According to rVV10, P substituting for Te in CuAlSeTe (Cc) (1 in 10) (remark: doubtful: it includes the strain energy of another functional's geometry) has a ΔE_sub of 0.31 eV.
At the DFT-PBEsol level, Ni substituting for Fe in FeAuZn (P4/nmm) (1 in 8) shows a ΔE_sub of -0.38 eV.
According to DFT-HSE06, Ga substituting for Pb (site 1 of 3) in Pb3CdSn2Se6 (P1) (1 in 6) (remark: doubtful: it includes the strain energy of another functional's geometry) has a ΔE_sub of 0.91 eV.
According to rMS-RPBEl, Mo substituting for Zr (16-fold site) in Zr2CoGa (P21/m) (1 in 16) (remark: doubtful: it includes the strain energy of another functional's geometry) has a ΔE_sub of 1.42 eV.
According to r2SCAN+rVV10, nitrogen incorporated on the sulfur sublattice (next to 3 Mo) in rhombohedral MoWS2Te2 (R3m, No. 160) (1 in 8) (remark: doubtful) has a ΔE_sub of 1.88 eV.
At the MACE-MPA-0 (machine-learned potential) level, manganese incorporated on the platinum sublattice in hexagonal PtTe (P63/mmc, No. 194) (1 in 16) shows a ΔE_sub of 0.15 eV.
At the MACE-MPA-0 (machine-learned potential) level, palladium incorporated on the platinum sublattice in L12 AlPt3 (1 in 24) shows a ΔE_sub of 0.10 eV.
According to DFT-r2SCAN, tantalum incorporated on the osmium sublattice in monoclinic OsRb2F2Br4 (C2/m, No. 12) (1 in 4) has a ΔE_sub of -5.08 eV.
According to DFT-r2SCAN, Tl substituting for In in Rh3In (I4/mmm) (1 in 8) has a ΔE_sub of 1.28 eV.
At the PBEsol+D3(BJ) level, Sn substituting for Bi (site 2 of 2) in CuBi4Te7 (P-3m1) (1 in 12) (remark: doubtful: it includes the strain energy of another functional's geometry) shows a ΔE_sub of -0.12 eV.
At the MACE-MPA-0 (machine-learned potential) level, iron incorporated on the gallium sublattice (site 5 of 6) in trigonal Ga6N4PAs (P3m1, No. 156) (1 in 18) shows a ΔE_sub of 1.73 eV.
At the HSE06+D3(BJ) level, tin incorporated on the gallium sublattice (site 4 of 6) in monoclinic Ga6Te3SeS2 (Cm, No. 8) (1 in 18) (remark: doubtful) shows a ΔE_sub of 1.55 eV.